At the r²SCAN+rVV10 level, ScN(100) on CdAs2O6(10-10) shows a work of separation of 0.98 J/m², a shortest distance across of 2.23 Å and an interface dipole of -1.89 eV.